Computed values

| formula | case | functional | remark | result |
|---|---|---|---|---|
| anatase TiO2 | Ag interstitial (Ag_i) | DFT-r2SCAN | - | net atomic charge of Ag from Bader analysis, defect charge state +3 1.14 e; net atomic charge of Ag from Bader analysis, defect charge state +2 0.89 e; net atomic charge of Ag from Bader analysis, defect charge state +1 0.60 e |
| alpha-Si3N4 | Ag interstitial (Ag_i) | DFT-r2SCAN | this charge state isn't settled | net atomic charge of Ag from Bader analysis, defect charge state +1 0.56 e; net atomic charge of Ag from Bader analysis, defect charge state 0 0.07 e; net atomic charge of Ag from Bader analysis, defect charge state -1 -0.27 e; net atomic charge of Ag from Bader analysis, defect charge state -4 0.06 e |